Simulation summary

We ran r²SCAN+rVV10 on the reaction Si-O + H2S → Si-SH + H-O of one molecule with one Si-O bond in B- and P-doped silica glass with B:P:Si = 3:2:14 (simulated as Si28B6P4O75) (at one 1.62 Å bond picked as typical, with the attacked Si bonded to 4 O, and the leaving O to 2 Si at an angle of 136° to the bond, with the molecule beside it, before it reacts) (remark: the glass is a bond-switching model) and found that its leaving-group distance d(Si–O_lg) at the attacked Si is 1.62 Å, its distance between the attacked Si and the S of the molecule is 4.40 Å, its distance d(S–H) between the molecule's S and the H being transferred is 1.34 Å and its distance of the transferred hydrogen atom from the leaving oxygen atom is 3.19 Å.